Computed values

crystal & space group & theory & remark & net magnetic moment [μB per atom] \\
\hline
Li14Si3O13 & P-1 & r²SCAN & - & 0.00 \\
Ba$_3$Cu$_2$Te$_4$ & I$\bar{4}$2d, #122 & GGA-PBE & - & 0.00 \\
Au$_2$Cs$_3$F$_9$ & C2/m, #12 & r²SCAN & - & 0.00 \\
ReOCl3 & C2/m & r2SCAN+rVV10 & the magnetic order is undecided & 0.05 \\